First-principles data

According to PBEsol on r²SCAN+rVV10 geometries, a slab model of the orthorhombic Pca21 HfO2 (111) surface (free-standing, 3 cation layers) (polar axis [001], substitutions of 2 F for one O, 4 per side per 45 Å², surfaces named by the polarization before relaxation) (remark: not checked against measurements; the film left that phase as it relaxed, and what it became depends on the search) has a slab excess energy over the bulk crystal and isolated HF and H2O at 0 K, divided by the combined area of both faces of -0.856 J/m2, an excess energy over the bulk monoclinic (P21/c) polymorph and free HF and H2O molecules at 0 K of -340.0 meV per cation, a surface reaction energy for HF on the bare film, per O swapped for 2 F with H2O eliminated (negative if downhill) of -1.543 eV and an electron potential energy in vacuum outside the positive polar surface minus that outside the negative one of 0.39 eV.

According to HSE06 on r²SCAN+rVV10 geometries, the 180-degree domain wall lying in (010) in ferroelectric Pca21 Hf0.5Zr0.5O2 (with the tetragonal pattern reversed and the polar layers in register, which is locally Pbca, cations ordered in planes that alternate along c) (remark: not checked against measurements) has a computed bandgap energy (of a single domain, on the supercell's k-mesh) of 5.6 eV, a computed bandgap energy (with the walls, on the supercell's k-mesh) of 5.6 eV, a valence-band edge shift with respect to the single domain of -0.01 eV and a conduction band offset relative to a single domain of -0.06 eV.

According to ωB97M-V//ωB97X-D3(BJ), the gas-phase dissociative electron attachment e⁻ + Al(OiPr) → Al⁻ + OiPr (remark: not checked against measurements) has a thermochemical threshold E_th(0 K) of 4.82 eV.

At the r²SCAN-D4/SMD//B3LYP-D4 level, Si–O bond cleavage in the zirconium silicate cluster model Si(OH)3–OZr(OH)3 by F⁻ in aqueous solution (3 additional explicit water molecules, 1 M etchant, associative mechanism) (remark: this method missed its lab check; the metal has fewer neighbors than in many solids, so may react far more easily than its film; the metal may hold too few waters; forms with a further bridge, which can be much lower, were left out) shows a Δ‡G at 25 °C (greatest increase from the reactants or any preceding local minimum) of 71.9 kJ/mol and a log10 of the Eyring rate constant per bond (s⁻¹) at 25 °C and 1 M etchant of 0.2.